First-principles data

[DFT-HSE06] Cs4Sn2Te7 [C2/c, no. 15]: calculated lowest direct bandgap = 1.94 eV, calculated SOC-corrected band gap = 1.79 eV, calculated smallest same-k valence-to-conduction gap with SOC = 1.79 eV
[DFT-HSE06] tetragonal scheelite BiVO4 [I41/a, no. 88]: calculated lowest direct bandgap = 3.37 eV, calculated SOC-corrected band gap = 3.09 eV, calculated smallest same-k valence-to-conduction gap with SOC = 3.18 eV
[DFT-HSE06] K3NaAg2Sb2 [Pm, no. 6]: calculated lowest direct bandgap = 1.83 eV, calculated SOC-corrected band gap = 1.45 eV, calculated smallest same-k valence-to-conduction gap with SOC = 1.78 eV
[DFT-HSE06] EuF3 [P-3m1, no. 164]: calculated lowest direct bandgap = 5.15 eV
[DFT-HSE06] K2ZnCr4O14·2H2O [P-1, no. 2]: calculated lowest direct bandgap = 4.16 eV, calculated SOC-corrected band gap = 4.12 eV
[DFT-HSE06] Co2P2O7·2H2O [P21/c, no. 14]: calculated lowest direct bandgap = 4.88 eV
[DFT-r2SCAN] hexagonal Na2CO3: calculated lowest direct bandgap = 3.98 eV
[GW (G0W0@r²SCAN)] LaMnSbO [P4/nmm, no. 129]: calculated lowest direct bandgap = 1.51 eV, calculated SOC-corrected band gap = 1.06 eV, spectral weight of the quasiparticle peak at the VBM = 0.73, QP weight at the CBM = 0.70
[r²SCAN+rVV10] Ba2ZnTe2F2 [P-4m2, no. 115]: calculated lowest direct bandgap = 1.93 eV, calculated SOC-corrected band gap = 1.70 eV
[DFT-HSE06] Gd3MoO7 [Pnma]: calculated lowest direct bandgap = 1.67 eV
[DFT-HSE06] B2TeO6 [P21/c, no. 14]: calculated lowest direct bandgap = 5.26 eV, calculated SOC-corrected band gap = 5.24 eV, calculated smallest same-k valence-to-conduction gap with SOC = 5.26 eV
[DFT-HSE06] RaMnS3 [P63/mmc, no. 194]: calculated lowest direct bandgap = 0.78 eV, calculated SOC-corrected band gap = 0.78 eV
[r²SCAN+rVV10] Bi2O3 [Pbcn, no. 60]: calculated lowest direct bandgap = 3.10 eV, calculated SOC-corrected band gap = 2.33 eV; vs lab value: Bi2O3 (tetragonal): band gap 2.78 eV; Bi2O3 (β, tetragonal, P-421c): band gap 2.58 eV
[DFT-HSE06] SrLaVO4 [Cc, no. 9]: calculated lowest direct bandgap = 2.76 eV
[DFT-HSE06] Sr4GeAs4 [P-43n, no. 218]: calculated lowest direct bandgap = 1.41 eV, calculated SOC-corrected band gap = 1.32 eV
[DFT-HSE06] Li2ReF6 [P42/mnm, no. 136]: calculated lowest direct bandgap = 4.03 eV
[DFT-HSE06] Na2AcIO6 [P21/c, no. 14]: calculated lowest direct bandgap = 4.83 eV, calculated SOC-corrected band gap = 4.43 eV, calculated smallest same-k valence-to-conduction gap with SOC = 4.84 eV
[DFT-HSE06] C-type RhP3O9: calculated lowest direct bandgap = 4.09 eV, calculated SOC-corrected band gap = 4.07 eV
[DFT-HSE06] NaZn2(SeO3)2(OH) [Pnma, no. 62]: calculated lowest direct bandgap = 5.69 eV, calculated SOC-corrected band gap = 5.69 eV
[GW (G0W0@r²SCAN)] Bi3AlO6 [Cmc21]: calculated lowest direct bandgap = 4.32 eV, spectral weight of the quasiparticle peak at the VBM = 0.76, QP weight at the CBM = 0.82, calculated SOC-corrected band gap = 3.48 eV, calculated smallest same-k valence-to-conduction gap with SOC = 3.59 eV
[GW (G0W0@r²SCAN)] Bi6MoO12 [R-3, no. 148]: calculated lowest direct bandgap = 3.15 eV, spectral weight of the quasiparticle peak at the VBM = 0.75, QP weight at the CBM = 0.75, calculated SOC-corrected band gap = 2.67 eV, calculated smallest same-k valence-to-conduction gap with SOC = 3.04 eV
[DFT-r2SCAN] TlTiSbO6 [P312]: calculated lowest direct bandgap = 2.19 eV, calculated SOC-corrected band gap = 2.04 eV
[DFT-HSE06] YNpGe2O8 [I-4m2, no. 119]: calculated lowest direct bandgap = 2.58 eV
[DFT-HSE06] LaCrPoO6 [P-31c]: calculated lowest direct bandgap = 2.12 eV, calculated SOC-corrected band gap = 2.08 eV